| Compound | Case | Theory | Remark | Result |
|---|---|---|---|---|
| adsorbate-free Pt(111) | one impact of a neutral 6.8 eV Xe atom, approach at 45° from perpendicular, extrapolated incoming path passing two first-layer Pt atoms at 1.59 and 1.69 Å, target temperature 0 K, depth increasing inward from the highest host atom | r2SCAN molecular dynamics | one trajectory, not a mean | gain in potential energy (at 395.2 fs) 0.96 eV |
| adsorbate-free W(100) | one impact of a neutral 15 eV He atom, incident at 90° to the surface plane, undeflected path 1.41 Å from one W and 1.74 Å from a second, both in the topmost layer, target temperature 0 K, depth increasing inward from the highest host atom | r2SCAN molecular dynamics | one trajectory, not a mean | gain in potential energy (at 0.5 fs) 0.05 eV; gain in potential energy (at 2.9 fs) 0.19 eV; gain in potential energy (at 5.4 fs) 0.55 eV; gain in potential energy (at 7.8 fs) 1.46 eV; gain in potential energy (at 10.5 fs) 3.98 eV; gain in potential energy (at 13.5 fs) 6.43 eV |
| Si(100)-(2×1) with Cl-saturated dimers (1 Cl on each dimer Si) | one impact of a neutral 50 eV Ar atom, incident along the normal, aimed at a point 0.1 Å from the highest atom, which is Cl, on a line that passes 0.10 Å from Cl 1.9 Å above the top and 0.67 Å from Si at the top, slab at 0 K, depths below the host's highest atom, negative above it | r2SCAN molecular dynamics | one trajectory, not a mean | gain in potential energy (at 0.8 fs) -0.01 eV; gain in potential energy (at 5 fs) 0.07 eV; gain in potential energy (at 9.2 fs) 1.08 eV; gain in potential energy (at 13.5 fs) 7.75 eV; gain in potential energy (at 18.8 fs) 26.52 eV; gain in potential energy (at 20.1 fs) 25.39 eV |
| bare AlN(10-10) | recoil ejection of N from the surface, kick along the outward normal to the N atom, which has 3 N-Al bonds to the surface and is outermost, 0.93 nm² cell at 0 K, one trajectory after a recoil of 11.28 eV | r2SCAN molecular dynamics | - | gain in potential energy (at 4.4 fs) 1.34 eV; gain in potential energy (at 9.35 fs) 4.27 eV; gain in potential energy (at 14.42 fs) 6.66 eV; gain in potential energy (at 21.83 fs) 7.44 eV; gain in potential energy (at 30.13 fs) 7.94 eV; gain in potential energy (at 39.3 fs) 8.33 eV |
| rearranged a-Si₃N₄ slab with NH₂ and NH species | recoil ejection of Si(NH2) from the surface, COM kick to Si(NH₂) along the outward normal, E_recoil = 15.18 eV, 3 Si-N bonds to slab, group's Si at depth 2.25 Å from topmost atom, A_cell = 1.16 nm², T = 0 K, one run | r2SCAN molecular dynamics | a learned potential made the glass | gain in potential energy (at 132.42 fs) 11.16 eV; gain in potential energy (at 186.79 fs) 11.58 eV |
| rearranged form of amorphous SiO2 with OH | recoil ejection of H from the surface, kick along the outward normal to the H atom, which has 1 H-O bond to the surface and is outermost, 1.45 nm² cell at 0 K, one trajectory after a recoil of 7.065 eV | r2SCAN molecular dynamics | a learned potential made the glass | gain in potential energy (at 1.51 fs) 1.23 eV; gain in potential energy (at 3.28 fs) 3.43 eV; gain in potential energy (at 6.06 fs) 4.92 eV; gain in potential energy (at 11.09 fs) 5.41 eV; gain in potential energy (at 18.79 fs) 5.63 eV |
| H:Si₀.₅Ge₀.₅(100)-2×1 with one terminal H on each of the two atoms of every dimer | recoil ejection of GeH from the surface, kick along the outward normal to the group GeH as a whole, which has 2 Ge-Ge and 1 Ge-Si bonds to the surface and whose Ge lies 1.45 Å below the highest atom, 1.22 nm² cell at 0 K, one trajectory after a recoil of 8.735 eV | r2SCAN molecular dynamics | - | gain in potential energy (at 10.65 fs) 0.80 eV; gain in potential energy (at 22.46 fs) 2.49 eV; gain in potential energy (at 36.44 fs) 4.23 eV; gain in potential energy (at 52.53 fs) 4.46 eV; gain in potential energy (at 72.01 fs) 5.12 eV; gain in potential energy (at 93.03 fs) 5.39 eV |
| adsorbate-free Cu(110) | recoil ejection of Cu from the surface, kick 25° from the outward normal at a random open azimuth to the Cu atom, which has 7 Cu-Cu bonds to the surface and is outermost, 0.72 nm² cell at 0 K, one trajectory after a recoil of 6.516 eV | r2SCAN molecular dynamics | - | gain in potential energy (at 130.84 fs) 3.98 eV; gain in potential energy (at 167.59 fs) 4.23 eV |
| adsorbate-free Mo(110) | one impact of a neutral 25 eV Ar atom, normally incident, aimed 0.87 Å from a top-layer Mo atom and 0.84 Å from one 2.1 Å deep, substrate temperature 0 K, depths relative to the highest substrate atom, negative above it | r2SCAN molecular dynamics | one trajectory, not a mean | gain in potential energy (at 151.4 fs) 10.02 eV; gain in potential energy (at 319.4 fs) 5.90 eV |
| Ge(111) with one chemisorbed hydrogen atom on every atop site | recoil ejection of GeH from the surface, recoil: 7.214 eV to whole GeH, direction: outward normal, Ge-Ge bonds to surface: 3, depth of group's Ge below highest atom: 1.55 Å, cell: 1.25 nm², temperature: 0 K, one trajectory | r2SCAN molecular dynamics | - | gain in potential energy (at 167.96 fs) 6.28 eV |
| adsorbate-free Ru(0001) | one impact of a neutral 25 eV F atom, impact along the surface normal, target point offset 0.1 Å from the highest Ru, initial lateral distances 0.10 Å to top Ru and 1.48 Å to subsurface Ru (2.0 Å deep), substrate temperature 0 K, depths referenced to the highest host atom, positive inward | r2SCAN molecular dynamics | one trajectory, not a mean | gain in potential energy (at 25.4 fs) 2.05 eV; gain in potential energy (at 66 fs) 9.08 eV; gain in potential energy (at 107.6 fs) 10.12 eV |
| clean monoclinic HfO₂(1̄11) surface | recoil ejection of O from the surface, outermost surface O, 2-fold coordinated to Hf, one run after a 10.97 eV kick straight out along the normal, lateral cell area 1.31 nm², 0 K | r2SCAN molecular dynamics | - | gain in potential energy (at 56.59 fs) 9.18 eV; gain in potential energy (at 69.07 fs) 9.34 eV |
| initially bare TiN(100), then modified (N replaced by O: 8.4 per nm²) | recoil ejection of Ti from the surface, kick along the outward normal to the Ti atom, which has 2 Ti-N and 3 Ti-O bonds to the surface and lies 0.36 Å below the highest atom, 0.71 nm² cell at 0 K, one trajectory after a recoil of 6.922 eV | r2SCAN molecular dynamics | - | gain in potential energy (at 10.02 fs) 0.84 eV; gain in potential energy (at 21.41 fs) 1.98 eV; gain in potential energy (at 34.43 fs) 3.24 eV; gain in potential energy (at 47.39 fs) 4.18 eV; gain in potential energy (at 67.04 fs) 5.05 eV; gain in potential energy (at 86.69 fs) 5.58 eV |
| (0001)-oriented graphite | one impact of a neutral 36 eV Ar atom, incident at 90° to the surface plane, undeflected path 0.70 Å from one C and 0.72 Å from a second, both in the topmost layer, target temperature 0 K, depth increasing inward from the highest host atom | r2SCAN molecular dynamics | one trajectory, not a mean | gain in potential energy (at 66.8 fs) 24.85 eV; gain in potential energy (at 93.7 fs) 18.84 eV; gain in potential energy (at 113.4 fs) 17.45 eV; gain in potential energy (at 128.3 fs) 16.89 eV; gain in potential energy (at 144.3 fs) 10.88 eV; gain in potential energy (at 185 fs) 14.75 eV |